DFT results

DFT (PBEsol) gives Mn2IrCo2PdGa2 (P-4m2) (under 2 GPa pressure) a density of states within about 0.2 eV of the Fermi level of 0.393 states/eV per atom, a spin polarisation near the Fermi level of 57.99 % and a largest spin moment on one atom of 3.111 μB.
hybrid DFT (HSE06) gives Au5AgSb (P4/mmm) a density of states within about 0.2 eV of the Fermi level of 0.340 states/eV per atom.
hybrid DFT (HSE06) predicts that Pd3Cu2 (R-3m) has a density of states within about 0.2 eV of the Fermi level of 0.762 states/eV per atom.
DFT (r2SCAN) gives ScHfP (P4/nmm) a density of states within about 0.2 eV of the Fermi level of 0.731 states/eV per atom, a shear modulus (Hill average) of 64.12 GPa, a Young's modulus (Hill average) of 162.9 GPa, an elastic constant C11 of 166.1 GPa, an elastic constant C12 of 95.24 GPa and an elastic constant C13 of 77.15 GPa.
DFT (r2SCAN) gives Zr2CoZn (P4/mmm) (remark: not the ground state; doubtful) a density of states within about 0.2 eV of the Fermi level of 0.725 states/eV per atom and a mean Fermi velocity of 3.241 10⁵ m/s.
optB88-vdW predicts that Rh4Zn3As (I4/mmm) has a density of states within about 0.2 eV of the Fermi level of 0.274 states/eV per atom.
rSCAN gives TiTaMoCo (F-43m) a density of states within about 0.2 eV of the Fermi level of 0.537 states/eV per atom and a mean Fermi velocity of 3.219 10⁵ m/s.
HISS gives YRu2Cd3 (P6/mmm) (under 5 GPa pressure) a density of states within about 0.2 eV of the Fermi level of 0.690 states/eV per atom.
HSEsol gives La2Ir3CuGa4 (P-4m2) (under biaxial strain of +2% in the (110) plane, other dimensions fixed) a density of states within about 0.2 eV of the Fermi level of 0.574 states/eV per atom, an energy relative to the unstrained cell of 12.54 meV/atom and a mean in-plane stress, positive in tension of 5.212 GPa.
hybrid DFT (HSE06) predicts that Hf4AuGeC2 (P-6m2) ((0001)-plane biaxial strain: +1.5%) has a density of states within about 0.2 eV of the Fermi level of 0.377 states/eV per atom, an energy relative to the unstrained cell of 6.837 meV/atom and a mean in-plane stress, positive in tension of 4.600 GPa.
DFT (PBEsol) gives Ti2Co3Ni2Al3 (P4mm) (under 2 GPa pressure) a density of states within about 0.2 eV of the Fermi level of 0.750 states/eV per atom, a spin polarisation near the Fermi level of 3.80 % and a largest spin moment on one atom of 0.386 μB.
DFT (PBEsol) gives Ag2NiSn (P3m1) a density of states within about 0.2 eV of the Fermi level of 0.388 states/eV per atom.
PBEsol+D3(BJ) gives SrAg2 (P6/mmm) a density of states within about 0.2 eV of the Fermi level of 0.349 states/eV per atom and a mean Fermi velocity of 7.357 10⁵ m/s.
PBEsol+SOC gives Ru2RhAl (P4/mmm) a density of states within about 0.2 eV of the Fermi level of 1.295 states/eV per atom.
DFT (PBEsol) gives RhNiAgIn3 (Amm2) a density of states within about 0.2 eV of the Fermi level of 0.429 states/eV per atom.
DFT (PBEsol) predicts that LaNi4Pb (Cmmm) has a density of states within about 0.2 eV of the Fermi level of 0.830 states/eV per atom.
rev-vdW-DF2 predicts that TiSnS2Te2 (P-3m1) (remark: doubtful: it relaxed to a cell whose proportions differ from the given one's by over 8%) has a density of states within about 0.2 eV of the Fermi level of 0.589 states/eV per atom.
AM05 predicts that ZrNiPdSi2 (I-4m2) has a density of states within about 0.2 eV of the Fermi level of 0.602 states/eV per atom.
HSEsol gives Nb5Pt2 (I4/mmm) a density of states within about 0.2 eV of the Fermi level of 0.703 states/eV per atom.
WC gives MnCoZn2 (I4/mmm) (at 3 GPa) a density of states within about 0.2 eV of the Fermi level of 0.562 states/eV per atom, a mean Fermi velocity of 4.213 10⁵ m/s, a spin polarisation near the Fermi level of -37.49 % and a largest spin moment on one atom of 3.117 μB.
AM05 gives Ti5MoRu4 (P4/mmm) (shear strain of +4.5% between the [001] and [110] directions) a density of states within about 0.2 eV of the Fermi level of 0.551 states/eV per atom.
optB88-vdW+U predicts that CaCrF6 (R-3m) (keeping the SrCrF6 lattice) has a density of states within about 0.2 eV of the Fermi level of 0.518 states/eV per atom, a spin polarisation near the Fermi level of 100 % and a largest spin moment on one atom of 2.191 μB.
DFT (PBEsol) predicts that Ti2HfMoC4 (C2/m) (+1.5% biaxial strain in the (001) plane) has a density of states within about 0.2 eV of the Fermi level of 0.333 states/eV per atom, an energy relative to the unstrained cell of 8.959 meV/atom and a mean in-plane stress, positive in tension of 8.891 GPa.
HSE12 predicts that VCu (Pm-3m) (keeping the VRu lattice) has a density of states within about 0.2 eV of the Fermi level of 0.271 states/eV per atom, a mean Fermi velocity of 2.705 10⁵ m/s, a shear modulus (Hill average) of 41.06 GPa, a Young's modulus (Hill average) of 112.9 GPa, an elastic constant C11 of 167.8 GPa and an elastic constant C12 of 140.8 GPa.